Task: estimate the r2SCAN result for Ia-3 In₂O₃ with 9.5×10²⁰ P atoms/cm³ occupying 3.12% of the In positions (periodic neutral impurity centers of point group 2, first coordination shell of 6 O, pristine r2SCAN lattice vectors, non-SOC calculation) (remark: the same calculation in HSE06 missed its lab check).
Answer: E_F − E_V 3.241 eV, blue shift of the absorption edge 1.618 eV, m*_e,opt 0.472 m_e and bare plasma energy 2.36 eV

Task: estimate the DD-PBE0 on HSE06 geometries result for a complex of tin on the hafnium site and an oxygen interstitial in monoclinic hafnium(IV) oxide [P2₁/c, monoclinic] (charge -1, spin 1/2, about C1 symmetry, nucleus: O with 2 O at 2.04 to 2.31 Å and 3 Hf at 2.10 to 2.34 Å, part of the defect and with the most spin) (remark: this charge is never the stable one).
Answer: ¹⁷O Fermi contact term -52.3 MHz, uniaxial hyperfine constant b of the oxygen-17 nucleus (A∥ = a + 2b) -96.5 MHz, ¹⁷O quadrupole coupling constant -8.71 MHz and N↑ − N↓ in the atom's Voronoi cell 0.593 electrons